Computed values

MgCdZnTe3 (Imm2) was studied in LDA (remark: doubtful: it includes the strain energy of another functional's geometry), where its formation energy equals -0.50 eV per atom.

ordered ZrIrAl₁.₅Ga₀.₅ (Cm) was studied in SevenNet-l3i5 (machine-learned potential), where its formation energy equals -0.82 eV per atom.

Within PET-OMat-S (machine-learned potential), MoTaN₂ (P3̄m1) is found to have a formation energy of -0.72 eV per atom.

Within PET-OMAD-S+D3(BJ) (machine-learned potential), ordered Cd₀.₈Hg₀.₂Te₀.₂S₀.₂Se₀.₆ (Pm) is found to have a formation energy of -0.39 eV per atom.

Within HSE06, Zn₈Pd (I4/mmm) (remark: doubtful: it includes the strain energy of another functional's geometry) is found to have a formation energy of -0.16 eV per atom.

TaAu₃SeS₃ (R3m) was studied in r2SCAN, where its formation energy equals -0.40 eV per atom.

Co2Pt2NiAl (C2/m) was studied in MS-B86bl (remark: doubtful: it includes the strain energy of another functional's geometry), where its formation energy equals -0.36 eV per atom.

Within MACE-MPA-0 (machine-learned potential), Ni5Co6 (C2/m) is found to have a formation energy of 0.00 eV per atom.

Within rev-vdW-DF2, ordered Ti₂Mo₀.₅W₀.₅Cr₃ (I4/mmm) (remark: doubtful: it includes the strain energy of another functional's geometry) is found to have a formation energy of 0.03 eV per atom.

Within r2SCAN+rVV10, SnCdCu₂Se₃Te (Cm) (remark: doubtful: it includes the strain energy of another functional's geometry) is found to have a formation energy of -0.37 eV per atom.

Within HSE06, CuAuSeS₃ (P2₁/m) is found to have a formation energy of -0.08 eV per atom.

Ir₅Nb₃ (Amm2) was studied in LDA (remark: doubtful: it includes the strain energy of another functional's geometry), where its formation energy equals -0.55 eV per atom.